DFT results

Compound	Symmetry	System	Method	Calculated band gap [eV]
GaTaSe₄	Cmmm	-	vdW-DF	0.0
Hf₂Zr₂Se₅Te₃	Pm	(100)-plane biaxial strain: +2.4%	PBE+D3(BJ)	0.0
MoVSe₄	P-6m2	(0001)-plane biaxial strain: -2.25%	DFT (LDA)	0.0
Rb₂CdSeSO₆	R-3m	-	DFT-HSE06	5.0
LaYAl2O6	R32	-2.4% biaxial strain in the (0001) plane	HSE06@PBE	6.4
V₂WMoTe₈	Pmm2	(010)-plane biaxial strain: +1.5%	TPSS	0.0
Li8PtO6	R-3	at 2.5 GPa	PBE0@PBE	4.8
ordered Sn₀.₂₅Si₀.₇₅C	P-43m	-	DFT-PBE	1.7